Calculated properties

- CaCoTa2N4 (#63): r2SCAN nearest neighbours (Co–N) 1.91 Å, nearest neighbours (Ta–N) 2.05 Å, nearest neighbours (Ca–N) 2.34 Å
- BaAuGa11 (#12): r2SCAN width of hyperbolic range 0.00 eV, mean interband ε2 from 800 to 2500 nm 94
- Mn13Al4Sb2Si2O28 (#12): HSE06 theoretical band gap 2.88 eV
- Tb(IO3)3 (#14): r2SCAN mean Bader basin volume (Tb) 13.6 Å³, mean Bader basin volume (I) 16.4 Å³, mean Bader basin volume (O) 15.0 Å³
- RhIrZn2 (#225): r2SCAN wavelength (dip in reflectance) 600 nm, reflectance (dip in reflectance) 43 %
- PaCuGe (P-6m2): r2SCAN wavelength (dip in reflectance) 740 nm, reflectance (dip in reflectance) 50 %
- RbCuAm2S4 (#63): r2SCAN mean Bader charge (Rb) 0.82 e, mean Bader charge (Cu) 0.51 e, mean Bader charge (Am) 1.68 e, mean Bader charge (S) -1.17 e
- C24H18Cl2N2PdS2 (#2): r2SCAN+rVV10 nearest neighbours (Pd–Cl) 2.34 Å